Calculated properties

Compound  Space group  System  Functional  Remark  Result
luzonite Ga3AlAs4  -  Au atom occupying an Al lattice site, ordered alloy, chemical potentials referenced to the elemental phases  HSE06  not converged with the cell's size; a lower state may be missing; not checked against measurements  defect formation energy ΔH_D,q (q = 0, E_F = E_V) 3.02 eV
hafnium zirconate (HfZrO4)  #65  In atom occupying a Zr lattice site, under the most favourable growth conditions for the dopant, Δμ_In = -2.98 eV and Δμ_Zr = -9.04 eV relative to the elemental phases  r2SCAN with HSE06 band edges  the host itself is unstable; the chemical potentials are unsure; not checked against measurements  defect formation energy ΔH_D,q (q = +1, E_F = E_V) 1.77 eV
Al7BN8  #8  Pd atom occupying an Al lattice site, ordered alloy, 4b site with 4 N nearest neighbors at an average distance of 1.90 Å, under the growth conditions most favorable for the defect, Δμ_Pd = -0.13 eV and Δμ_Al = -2.23 eV relative to the elemental phases  r2SCAN with HSE06 band edges  the host itself is unstable; the chemical potentials are unsure; an unsure finite-size correction; not checked against measurements  defect formation energy ΔH_D,q (q = +5, E_F = E_V) 1.80 eV; defect formation energy ΔH_D,q (q = +4, E_F = E_V) 1.15 eV; defect formation energy ΔH_D,q (q = -3, E_F = E_V) 14.03 eV
3C-gallium monophosphide  -  Ir atom occupying a Ga lattice site, under the most favourable growth conditions for the dopant, Δμ_Ir = -0.95 eV and Δμ_Ga = -0.28 eV relative to the elemental phases  r2SCAN with HSE06 band edges  not checked against measurements  defect formation energy ΔH_D,q (q = +2, E_F = E_V) 1.60 eV; defect formation energy ΔH_D,q (q = +1, E_F = E_V) 1.76 eV; defect formation energy ΔH_D,q (q = 0, E_F = E_V) 2.40 eV; defect formation energy ΔH_D,q (q = -1, E_F = E_V) 3.75 eV; defect formation energy ΔH_D,q (q = -2, E_F = E_V) 5.53 eV; defect formation energy ΔH_D,q (q = -3, E_F = E_V) 8.00 eV
ScAl7N8  Cm  Er on Al's site, an ordered alloy, on the 2a site with 4 N neighbours at a mean 1.91 Å, with chemical potentials relative to the elements of 0 eV for Er and 0 eV for Al  r2SCAN with HSE06 band edges  not converged with the cell's size; the guest's 4f shell is frozen; not checked against measurements  defect formation energy ΔH_D,q (q = 0, E_F = E_V) 0.75 eV; defect formation energy ΔH_D,q (q = -1, E_F = E_V) 6.20 eV; defect formation energy ΔH_D,q (q = -2, E_F = E_V) 12.03 eV
GaAl3P4  #215  B atom occupying a P lattice site, atomically ordered alloy, growth limit most favourable to defect formation, boron and phosphorus chemical potentials of -0.2 and -1.05 eV, respectively, measured from the elements  r2SCAN with HSE06 band edges  the defect may not keep this charge in a larger cell; not checked against measurements  defect formation energy ΔH_D,q (q = +3, E_F = E_V) 3.75 eV; defect formation energy ΔH_D,q (q = +2, E_F = E_V) 3.67 eV
rocksalt lead monosulfide  -  Ir atom occupying a Pb lattice site, under the most favourable growth conditions for the dopant, Δμ_Ir = 0 eV and Δμ_Pb = -0.47 eV relative to the elemental phases  r2SCAN+rVV10 with HSE06 band edges  a lower state may be missing; the defect may not keep this charge in a larger cell; not checked against measurements  defect formation energy ΔH_D,q (q = +3, E_F = E_V) 2.00 eV; defect formation energy ΔH_D,q (q = +2, E_F = E_V) 1.72 eV
InAl3As4  #215  Ru atom occupying an Al lattice site, atomically ordered alloy, growth limit most favourable to defect formation, ruthenium and aluminum chemical potentials of -0.6 and -0.88 eV, respectively, measured from the elements  r2SCAN with HSE06 band edges  not checked against measurements  defect formation energy ΔH_D,q (q = -3, E_F = E_V) 8.87 eV; formation energy for E_F in the middle of the band gap 2.59 eV